Calculated properties

crystal, space group, case, functional, remark, result
Hf2Se3S, "Pmn2_1, #31", -, r2SCAN+rVV10, -, "rms displacement at 298 K (Hf, a) 0.080 Å; rms displacement at 298 K (Hf, b) 0.084 Å; rms displacement at 298 K (Hf, c) 0.116 Å; rms displacement at 298 K (Se, a) 0.084 Å; rms displacement at 298 K (Se, b) 0.090 Å; rms displacement at 298 K (Se, c) 0.092 Å"
BaSrZnAs2, "Cmc2_1, #36", -, r2SCAN + SOC, "The undoped crystal's own electrons and holes change the coefficient by 10 μV/K or more up to 10¹⁸ per cm³ at 900 K, and the second set's often at heavier doping and lower temperature too. Those values hang on the gap, and on giving electrons and holes the same relaxation time. r2SCAN usually makes a gap too narrow. HSE06 gives these bands a gap of 1.08 eV", "undoped Seebeck coefficient (a, 600 K) -203 μV/K; undoped Seebeck coefficient (a, 900 K) -203 μV/K; undoped Seebeck coefficient (b, 600 K) 79 μV/K; undoped Seebeck coefficient (b, 900 K) 134 μV/K; undoped Seebeck coefficient (c, 600 K) -330 μV/K; undoped Seebeck coefficient (c, 900 K) -164 μV/K"
CsMnBr3, P63/mmc, at 300 K, r2SCAN+U+rVV10, -, median speed (heat carriers along the worst direction) 1.1 km/s; median lifetime (heat carriers along the worst direction) 6.4 ps
Pb2Ti3O8, C2/m, -, r2SCAN and r2SCAN+rVV10, -, electronic permittivity 5.72; ionic permittivity 46.7; refractive index 2.39; birefringence 0.129; reflectance below the gap 0.168; electronic polarisability 25.8 Å³ per formula unit